Simulation summary

CeMgF6 in No. 14 by r2SCAN+U => net magnetic moment μ 0.0 μB/atom
BaBeNpN3 in No. 63 by DFT (r2SCAN) => net magnetic moment μ 0.3 μB/atom
ZrPd2Be in No. 225 by DFT (r2SCAN) => net magnetic moment μ 0.0 μB/atom
elpasolite Cs2NaBiF6 by DFT (PBE) => net magnetic moment μ 0.0 μB/atom
niobium dioxide fluoride in No. 38 by r2SCAN+rVV10 => net magnetic moment μ 0.0 μB/atom
SrBe3O4 in No. 190 by DFT (PBE) => net magnetic moment μ 0.0 μB/atom
Sc3ZrAl2Si4 in No. 38 by DFT (PBE) => net magnetic moment μ 0.0 μB/atom
Ca4EuO5 in No. 139 by DFT (r2SCAN) (remark: the magnetic order is undecided) => net magnetic moment μ 0.7 μB/atom